| Crystal | System | Functional | Remark | Oxygen-17 quadrupolar coupling C_Q [MHz] | Electric field gradient asymmetry parameter |
|---|---|---|---|---|---|
| amorphous InGaZnO4 | O atom (neighbours Ga at 1.86 Å (which has 4 O), Zn at 2.03 Å (5 O), Zn at 2.05 Å (4 O), In at 2.21 Å (5 O); 2.35 Å from the defect) at interstitial H (charge -1; as H on metal; nearest metals Zn at 1.7 Å, In at 1.8 Å, Zn at 2.8 Å, In at 2.8 Å and Ga at 2.9 Å) | HSE06 on r²SCAN geometries | such values missed their lab check; a learned potential made the glass; usually not the lowest form at this charge; the sign means little, as η is near 1 | 1.26 | 0.98 |